compound & space group & theory & enthalpy of formation [eV atom⁻¹] \\
\hline
tetragonal Ga$_{4}$Si & I4/m & PBEsol & 0.13 \\
orthorhombic Be$_{2}$MnTe$_{3}$ & Imm2 & r2SCAN+rVV10 & -0.46 \\